Calculated properties

interstitial C solute at the Σ33 (-2 -13 5)/(-3 -3 2) asymmetric grain boundary of bcc Mo, θ = 33.6°, MLFF-screened site, rank 1 out of 76 counting from the most stable, areal solute concentration 0.72 atoms/nm² | PBEsol (remark: not checked against measurements) | energy of segregation from the most favorable bulk Mo site (negative for exothermic segregation) -2.26 eV
sphalerite-type Al0.75Sc0.25N with Y occupying 8.33% of the cation sublattice, zero external stress, random alloy modelled by one Al32Sc12Y4N48 SQS | r2SCAN (remark: not checked against measurements) | cell length a 4.568 angstrom
hydrolytic Si–N scission mediated by aqueous H2SO4 in a SiF3-NHSiH3 cluster representing silicon nitride, reactants plus 3 explicit H2O, preformed etchant complex conc. 1 M, associative mechanism | r2SCAN-D4/SMD//B3LYP-D4 (remark: this method missed its lab check) | complexation free energy at 25 °C (reactant complex minus separated reactants) 25.0 kJ mol⁻¹ | Gibbs free energy of the first transition state (Si-O bond formation) relative to the separated reactants at 25 °C 42.9 kJ mol⁻¹ | Gibbs free energy of the first intermediate (adduct) relative to the separated reactants at 25 °C 15.5 kJ mol⁻¹ | Gibbs free energy change from the isolated reactants to the second transition state (hydrogen transfer) at 25 °C 15.8 kJ mol⁻¹ | G(INT2, adduct) − G(separated reactants) at 25 °C 15.6 kJ mol⁻¹ | free energy of the Si–O bond-forming transition state TS3 relative to the isolated reactants at 25 °C 16.7 kJ mol⁻¹
α-cristobalite SiO2(101) with 4.9 single silanols per nm², band of the bend of CH bonded to two C and Hf (the 2nd highest in wavenumber of 6 such; one mode per cell) at the reacting site after the step O-H* + HfCp(NMe2)3 → O-Hf(C5H5)(NMe2)2* + HNMe2, 1.6 nm² cell | PBEsol (remark: such values missed their lab check in r2SCAN+rVV10; the product may have lower forms) | vibrational frequency in the harmonic approximation 1234 cm⁻¹
gaseous CoHF⁻, triplet, anion of: fluorohydridocobalt | ωB97X-D3(BJ) | Co Hirshfeld charge -0.29 e | H Hirshfeld charge -0.25 e | F Hirshfeld charge -0.46 e | unpaired spin population on cobalt from Hirshfeld analysis 1.97 | unpaired spin population on hydrogen from Hirshfeld analysis 0.00 | unpaired spin population on fluorine from Hirshfeld analysis 0.04
gas-phase reaction Ni(CH2CHCH2)2 → Ni + CH2CHCH2CH2CHCH2 | ωB97M-V//PBE0-D3(BJ) in PySCF (remark: this method missed its lab check on main-group barriers; the saddle lies below the separated products; the products need a change of spin) | activation enthalpy of an individual reaction step at 298 K 133.3 kJ mol⁻¹
polar orthorhombic (Pca21) Hf0.5Zr0.5O2 with Ca on 3.12% of the cation sites and compensating vacancies on 1.56% of the O sites, (001) film, εxx = εyy = -1%, single SQS cell (Zr16Hf15CaO63), lowest unconstrained switching pathway found, 32 f.u. switched | r2SCAN+rVV10 | transition-state cell volume normalized per cation site 33.36 Å3 | computed band gap (at the transition state) 4.1 eV
substitutional N_O in the a-Al2O3-based stack between TaN(001) electrodes, O excess 4.8 nm⁻², at interface 1, 2.1 Å away from the last atomic plane of the electrode, bonded to 2×Al and 1×Ta, 8.0×10¹³ cm⁻² | r2SCAN (remark: one site in one model; not checked against measurements) | E^f at EF of the metal electrode, vs. N2 and O2 molecules 3.19 eV
gaseous HfCpH, name: (cyclopentadienyl)hydridohafnium | binary-encounter-Bethe (BEB) theory on Hartree-Fock orbitals with an ωB97M-V threshold (remark: not checked against measurements; Hartree-Fock's electronic state may differ from DFT's; a ground state's spin is unsure; spin-contaminated; a structure keeps a stray imaginary mode) | total electron-impact ionization cross section at 8 eV 0.602 Å² | total electron-impact ionization cross section at 10 eV 1.56 Å² | total electron-impact ionization cross section at 12 eV 3.16 Å² | total electron-impact ionization cross section at 15 eV 5.24 Å² | total electron-impact ionization cross section at 20 eV 8.69 Å² | total electron-impact ionization cross section at 30 eV 13.2 Å²
a free-standing (001) film of 6 cation layers cut from tetragonal (P42/nmc) HfO2, indexed on a 3.6 × 3.6 × 5.2 Å cell, with 2 NH3 taken up on each face per 25 Å² cell | one-shot HSE06 on r2SCAN+rVV10 orbitals and geometries (remark: this method missed its lab check; it may have no barrier to the lower form; sensitive to the arrangement of H; only metastable; the k-mesh can miss a band edge) | ionization energy (IE) from the bulk VBM to the mean vacuum level of the two faces 5.34 eV
amorphous Ga2O3, O atom (bonded to 3 Ga; 3.39 Å from the defect) at interstitial H (charge +1; as a hydroxyl; nearest metals Ga at 2.3 Å, Ga at 2.3 Å, Ga at 2.8 Å, Ga at 2.8 Å and Ga at 3.2 Å) | HSE06 on r2SCAN geometries (remark: such values missed their lab check; a learned potential made the glass; the sign means little, as η is near 1) | ¹⁷O QCC (C_Q) -4.07 MHz
amorphous In-Ga-Zn-O (In:Ga:Zn = 1:3:6), O atom (bonded to 1 Ga and 3 Zn; 3.95 Å from the defect) at interstitial H (charge +1; as a hydroxyl; nearest metals Zn at 2.4 Å, Zn at 2.5 Å, Zn at 2.7 Å, Ga at 2.9 Å and In at 2.9 Å) | HSE06 on r2SCAN geometries (remark: such values missed their lab check; a learned potential made the glass) | ¹⁷O QCC (C_Q) 3.41 MHz
gaseous Co(O2CH), name: (formato)cobalt | CCSD(T)//ωB97X-D3(BJ) (remark: not checked against measurements; spin-contaminated) | E(neutral) − E(anion) at the rearranged anion geometry 2.06 eV
bare Ru(0001), reaction Ru(tmm)(CO)3 → Ru(tmm)(CO)2* + CO* (Ru(tmm)(CO)3 = tricarbonyl(trimethylenemethane)ruthenium) at a full inhibitor layer of 1,3-dimethylimidazol-2-ylidene (bound by IMe → C5H7N2* + ½ H2; 3.8 per nm²), 1.57 nm² cell, gas at 10 Pa | transition-state theory on optB88-vdW//r2SCAN+rVV10 (remark: not checked against measurements; from a constrained structure, not a true saddle; the final products' energy is unknown; with estimated vibrations) | log10(net TOF / s⁻¹) at 150 °C, without competing reactions -46.0 | log10(net TOF / s⁻¹) at 250 °C, without competing reactions -37.4 | log10(net TOF / s⁻¹) at 350 °C, without competing reactions -31.6
the aqueous cleavage of the B-O bond of [BF3-OH]⁻ by HF with H3O⁺, 3 further explicit waters, etchant at 1 mol/L, its parts already together, direct path with no adduct | PBE0-D3(BJ)/SMD//B3LYP-D4 (remark: this method missed its lab check; the change with temperature is unreliable) | base-10 logarithm of the per-bond Eyring rate in s⁻¹ at 80 °C and a pre-associated etchant concentration of 1 mol L⁻¹ -1.2
the gas-phase dissociative electron attachment e⁻ + ZrF3(NH2) → ZrF3⁻ + NH2 | ωB97M-V//ωB97X-D3(BJ) (remark: not checked against measurements) | reaction threshold energy from thermochemistry at 0 K 3.35 eV
clean Si(001)-2×1, reaction C2H4(g) → C2H4* (addition to dangling bonds; one C atom bonds to each site) at neighbouring atoms of two dimers in one row (bare Ge and bare Ge), 2.36 nm² cell | RPBE//r2SCAN+rVV10 (remark: not checked against measurements; a state with two lone dangling bonds may have a lower, spin-polarized form) | energy of reaction, from isolated reactants to product -0.42 eV
the gas-phase reaction Ge(OtBu)4 + H2O → Ge(OH)(OtBu)3 + tBuOH | transition-state theory on ωB97M(2)//PBE0-D3(BJ) (remark: not checked against measurements; the barrier from the reactants' complex may be much higher) | log10 of the pseudo-first-order rate constant in s⁻¹ at 100 Pa of co-reactant and 200 °C -7.7 | log10 of the pseudo-first-order rate constant in s⁻¹ at 100 Pa of co-reactant and 300 °C -6.0 | log10 of the pseudo-first-order rate constant in s⁻¹ at 100 Pa of co-reactant and 400 °C -4.7
Ir surface vacancy at the fcc Ir (111) surface, unreconstructed | PBEsol (remark: the same calculation in r2SCAN missed its lab check on pure metals' adatoms) | saddle-point energy for migration relative to the initial site 2.32 eV | activation energy of diffusion, formation plus migration 4.06 eV
beta-ditantalum hydride, lattice parameters a < b < c | RPBE | cell length a 3.453 angstrom | lattice constant b 4.793 angstrom | unit-cell edge length c 4.816 angstrom; vs observed: a = 3.359, c = 3.398 Å (β, pseudo-cubic cell, gamma 90.5 deg, on the paper's own axes)
a-HfAl2O5, reaction Hf-O + H2O → Hf-OH + H-O of one molecule with one Hf-O bond, at one 2.08 Å bond picked as typical, with the attacked Hf bonded to 7 O, and the leaving O to 1 Al and 3 Hf at angles of 100°, 100° and 115° to the bond, in the product | r2SCAN+rVV10 (remark: a learned potential made the glass; other bonds change too; the molecule falls apart with no barrier; the attacked bond doesn't fully break) | separation between the Hf under attack and the departing O 2.09 angstrom | r(Hf_attacked–O_molecule) 2.50 angstrom | distance between the O of the molecule and the transferred H 2.54 angstrom | leaving O–transferred H separation 1.00 angstrom
reaction of [Co(H2O)6]³⁺ with C3H3N2⁻ in water to give [Co(C3H3N2)(H2O)5]²⁺ and H2O, ligand, in any protonation state: imidazole | r2SCAN-D4/SMD//B3LYP-D4 with no outer waters (remark: the same calculation in ωB97M-V/SMD missed its lab check; the method's mean absolute error on like measurements is 8.8 log units; a ligand is largely a radical, so the oxidation state is only formal) | log10 of the complex formation constant at 25 °C 26.9
the reaction cyclo[CH2CH2CH2CHCH]* → cyclo[CH2CH2CHCHCH]* + H* on Si-terminated IrSi(011) (axes b < a < c) | optB88-vdW//rev-vdW-DF2 (remark: not checked against measurements) | reaction energy at infinite separation of the adsorbed species -0.07 eV
Cu3Ge in Pmmn, slip by [001] on (010), between atomic planes 2.08 Å apart, axes b < c < a | RPBE on r2SCAN geometries (remark: not checked against measurements) | unstable stacking energy, atoms relaxed only perpendicular to the fault plane 736 mJ/m²
gaseous triethylamine (NEt3), N atom (bonded to 3 C), molecule in isolation | r2SCAN+rVV10 | N–C bond length 1.46 angstrom
amorphous ternary oxide containing indium and gallium in a mole ratio of 3 to 1, Ga atom (bonded to 4 O; 2.95 Å from the defect) at interstitial H (charge +1; as a hydroxyl; nearest metals Ga at 2.5 Å, In at 2.7 Å, Ga at 2.9 Å, Ga at 3.2 Å and In at 3.2 Å) | r2SCAN (remark: not checked against measurements; a learned potential made the glass; without the cell's charged background, about 0.2 eV higher per unit of positive charge; with the core hole its sign may differ) | initial-state Ga 1s core-level binding energy shift relative to the Ga average in the defect-free film -0.12 eV | Ga 1s binding energy shift without final-state effects, relative to the same atom in the absence of the defect 0.12 eV
Cl dopant at the O site of amorphous Ga-Zn-O with cation ratio Ga:Zn = 1:5, replacing O that was bonded to Zn at 1.82, 2.05, 2.12 and 2.18 Å, Fermi energy at the conduction band edge, with respect to ½Cl2 and ½O2 | r2SCAN (remark: a learned potential made the glass; not checked against measurements; one site in one model; in a larger cell the conduction band may take its electrons) | E_form, charge state -1 1.78 eV
amorphous TiO2 with 4.1×10¹⁴ OH/cm², reaction O-[C6H11]* + MoO2Cl2 → O-MoOCl2(O[C6H11])* at a full inhibitor layer of 3-hexyne (bound by hexyne + H* → C6H11*; 2.7 per nm²), less one molecule per cell,, 1.46 nm² surface unit cell, gas-phase pressure of 10 Pa | transition-state theory on rev-vdW-DF2//r2SCAN+rVV10 (remark: not checked against measurements; its electronic state is in doubt; one patch of a glass that a learned potential made; the product can fall back, so it assumes a further step that takes 1 s; with estimated vibrations) | log10(net TOF / s⁻¹) at 250 °C, without competing reactions -9.0 | log10(net TOF / s⁻¹) at 400 °C, without competing reactions -7.4 | log10(net TOF / s⁻¹) at 550 °C, without competing reactions -8.2
Si-O bond breaking by H2O, with assistance from HF, in the water-solvated Si(OH)3-OSi(OH)3 cluster model of SiO2, 3 additional explicit H₂O, etchant at 1 mol L⁻¹, associative reaction path | r2SCAN-D4/SMD//B3LYP-D4 (remark: this method missed its lab check; the change with temperature is unreliable) | common logarithm of the transition-state theory (TST) rate per bond per second in 1 molar etchant at 80 °C 0.4
amorphous Si3N4 slab terminated by NH2 (4.3 nm⁻²) and NH (4.3 nm⁻²), F atom (in C5HF6O2, which has no bond to the surface; bonded to C; one of 6 alike) of reacted hexafluoroacetylacetone (enol) (split into C5HF6O2 (with no bond to the surface) and H (on N)), adsorbed at a surface density of 0.86 × 10¹⁴ per cm² | r2SCAN ΔSCF on r2SCAN+rVV10 geometries (remark: its lab check passed, but had no case like this; one small patch, and a learned potential made the glass; the surface is metastable, as it has a lower form; other products may be lower) | EB(F 1s) (adsorbate-free surface E_vac = 0, calibrated to one experimental line) 692.12 eV
HBr adsorbed on bare NiSi(010), in the setting Pnma, whose b is the shortest axis, coverage 0.89 per nm², intact | vdW-DF2 (remark: not checked against measurements; the thin slab distorts; the surface is metastable, as it has a lower form; at best metastable, as a reacted form is lower in r2SCAN+rVV10) | adsorption energy, negative when adsorption is favourable -0.19 eV
rutile-phase TiO2 with 1 substitutional Sn on the Ti sublattice per 8-formula-unit supercell, single-domain C2/m phase at 0 K, (110) thin film with -2% in-plane biaxial strain, axes as in undistorted rutile, a ≤ b, strain held fixed | PBEsol (remark: the same calculation in r2SCAN+rVV10 missed its lab check; undoped rutile TiO2 comes out much too soft) | lowest principal value of the static dielectric constant κ 64.5 | intermediate principal static dielectric constant 72.4 | static relative permittivity εr (maximum principal value) 90.6